First-principles data

Task: estimate the HSE06 result for the complex formed by Hf incorporated on the La sublattice and Hf incorporated on the La sublattice in hexagonal La₂O₃ [P3̄m1] (charge -1, spin 1/2, about C1 symmetry, nucleus: La with 7 O at 2.31 to 2.79 Å, 3.84 Å from the atom with the most spin) (remark: this charge is never the stable one; the cell is far too small for this state; the isotropic part lacks core polarization).
Answer: eigenvalue of the ¹³⁹La hyperfine interaction tensor with the smallest absolute value 19.8 MHz, ¹³⁹La A-tensor principal component (intermediate in magnitude) 20.7 MHz and largest-magnitude principal value of the ¹³⁹La hyperfine tensor 21.3 MHz